Calculated properties

Calculations on La4Ni2Cu intermetallic in Cc with r2SCAN yield an average volume of lanthanum atoms by Bader partitioning of 26.1 Å³, an average volume of nickel atoms by Bader partitioning of 24.6 Å³ and an average volume of copper atoms by Bader partitioning of 25.6 Å³.